Calculated properties

Crystal, Case, Method, Work function Φ of the adsorbate/substrate system [eV]
bare Ru(0001), "intact adsorbed HNMe2, coverage 0.99 per nm²", r2SCAN on r2SCAN+rVV10 geometries, 3.99